Simulation summary

| Formula | Space group | System | Theory | Remark | Energy of substitution [eV] |
|---|---|---|---|---|---|
| SrH4O2Cl2 | C2/c | S replacing Cl (S_Cl), 1/8 substitution | LDA | doubtful: it includes the strain energy of another functional's geometry | 3.36 |
| HfZrTiN3 | P-6m2 | C substituting for N (next to 3 Hf, 2 N and 3 Ti), 1 in 24 | HSE06 | doubtful: it includes the strain energy of another functional's geometry | 1.68 |
| AlSb | Pa-3 | Hg replacing Al (Hg_Al), 1/16 substitution | PBEsol | - | 0.40 |
| LaYBi2 | R-3m | Ge replacing Bi (Ge_Bi), 1/14 substitution | TM | doubtful: it includes the strain energy of another functional's geometry | 0.69 |
| ZrPd6Si4 | P-6m2 | Pt replacing Pd (Pt_Pd) (11-fold site), 1/36 substitution | rev-vdW-DF2 | doubtful: it includes the strain energy of another functional's geometry | -0.19 |
| 1T-NbSe2 | P-3m1 | Ni replacing Nb (Ni_Nb), 1/9 substitution | r²SCAN | doubtful: it includes the strain energy of another functional's geometry | 2.38 |
| two-layer pseudowollastonite (CaSiO3) | - | Zn replacing Si (Zn_Si) (site 2 of 2), 1/6 substitution | PBEsol | - | 8.68 |
| UCuSb | P6_3/mmc | Y replacing U (Y_U), 1/12 substitution | PBEsol | - | -0.88 |
| chalcopyrite CdGeP2 | I-42d | Si replacing P (Si_P), 1/16 substitution | BEEF-vdW | doubtful: it includes the strain energy of another functional's geometry | 1.39 |
| HfRh3Ge2 | P6_3/mmc | Ta replacing Hf (Ta_Hf), 1/6 substitution | MS-PBEl | doubtful: it includes the strain energy of another functional's geometry | 1.57 |
| Sc4AuZnGa2 | R-3m | Cu substituting for Zn, 1 in 4 | r²SCAN | - | 0.24 |
| LaY2AlC | P2/m | Ba replacing La (Ba_La), 1/6 substitution | PBEsol | - | 1.64 |
| Pt2Si | P31m | Co replacing Pt (Co_Pt) (4-fold site), 1/18 substitution | r²SCAN | - | 0.70 |
| Mg2ScTaO6 | R3 | Ti substituting for Sc, 1 in 4 | HSE06 | doubtful: it includes the strain energy of another functional's geometry | 1.81 |
| Ti2SnS6 | P-31m | In replacing Ti (In_Ti), 1/6 substitution | PET-OMat-S (machine-learned potential) | doubtful: it includes the strain energy of another functional's geometry | 3.27 |
| Y3BiO6 | R-3 | In replacing Y (In_Y), 1/12 substitution | r²SCAN | - | 5.46 |
| In2GaP2Sb | Cm | Mg replacing In (Mg_In) (next to 3 P and 1 Sb), 1/12 substitution | r²SCAN | - | -0.36 |
| TiV2Co9 | P4/mmm | Nb replacing vanadium (Nb_V), 1/8 substitution | r²SCAN | - | 0.22 |
| Ir3Si | I4/mcm | Rh replacing Ir (Rh_Ir) (13-fold site), 1/24 substitution | r²SCAN | - | -0.14 |
| SrRu2GeP | I4mm | Fe substituting for Ru, 1 in 10 | HSE06 | - | 2.24 |
| HfZr2TiSe8 | P3m1 | P replacing Se (P_Se) (site 7 of 8), 1/32 substitution | vdW-DF3-opt2 | - | 1.72 |
| hexagonal GaTe | P6_3/mmc | Pb replacing Te (Pb_Te), 1/16 substitution | rVV10 | doubtful | 1.80 |
| SeO2 | Pmc2_1 | Bi replacing Se (Bi_Se) (site 2 of 2), 1/8 substitution | MS0 | doubtful: it includes the strain energy of another functional's geometry | -0.14 |
| HfZr3S4Se4 | P3 | Sb replacing S (Sb_S) (next to 1 Hf and 2 Zr), 1/12 substitution | MACE-MPA-0+D3(BJ) (machine-learned potential) | - | 2.50 |